ordered Sr0.5Ca0.5TeO3 [P1]
functional: r²SCAN, static, by perturbation theory
powder d_eff in the static limit: 2.49 pm/V
zero-frequency NLO coefficient d for co-polarized fields, maximized over direction: 4.16 pm/V

Be3Ni2Co2Ge [R-3m]
functional: r2SCAN
largest atomic magnetic moment: 0.71 μ_B
spontaneous magnetization: 0.00 T
unsigned degree of spin polarisation at EF: 0.0 %
E(lowest non-FM order) − E(FM): -35 meV per magnetic atom

VMgO2 [P4/mmm]
functional: derived from harmonic phonons (r²SCAN+U, with PBE+U's Born charges)
r2SCAN+U lattice heat capacity per unit volume at 298 K in the harmonic approximation: 3.26 MJ/(m³·K)

Sn2AgLiTe3 [R3m]
functional: r2SCAN
remark: without LO-TO splitting
maximum zone-center phonon frequency (no LO-TO splitting): 284 1/cm

Tl2CoPt3Se6 [P-3m1]
functional: r2SCAN
atomic volume: 21.9 Å³ per atom

Ti4InB4C [R3m]
functional: r2SCAN
ρ_calc: 5.45 g/cm³
atomization energy per atom: 6.27 eV per atom
DOS at the Fermi level: 0.249 per eV per atom

TlBaScBr6 [Pc]
functional: HSE06
theoretical direct gap Eg^dir: 4.11 eV

CuNbOCl4 [C2]
functional: r²SCAN+rVV10
net spin moment: 0.00 Bohr magnetons per atom

InTlPd3S2 [R-3m]
functional: phonons alone in r²SCAN, at 300 K
electron MFP at 300 K from r²SCAN: 10.7 nm

CoLaGe [P4/nmm]
functional: PBEsol
remark: the magnetic order is undecided
largest atomic magnetic moment: 0.45 μ_B
spontaneous magnetization: 0.07 T
unsigned degree of spin polarisation at EF: 26 %
E(lowest non-FM order) − E(FM): 1 meV per magnetic atom

W2ScTbC3 [Cm]
functional: PBEsol, at 300 K with vibrations
atomic volume at 300 K with phonon contributions (PBEsol): 13.80 Å³ per atom

SrCa3Pd [Pm-3m], wavelength: 633, thickness: 10
functional: PBEsol, for the best-conducting or the mean polarisation
lowest plasmon energy (best-conducting or mean polarization): 7.14 eV

Cr2Lu2C3 [C2/m]
functional: r2SCAN
atomic volume: 12.7 Å³ per atom

RhTaP2 [P63/mmc]
functional: r2SCAN
ρ_calc: 9.52 g/cm³
energy relative to the most stable decomposition products: 108 meV/atom
atomization energy per atom: 5.84 eV per atom
DOS at the Fermi level: 0.43 per eV per atom

AlThGe [P63/mmc]
functional: PBEsol
net spin moment: 0.00 Bohr magnetons per atom

SnGaAgSe4 [I-4]
functional: r²SCAN+rVV10
remark: without LO-TO splitting
maximum zone-center phonon frequency (no LO-TO splitting): 248 1/cm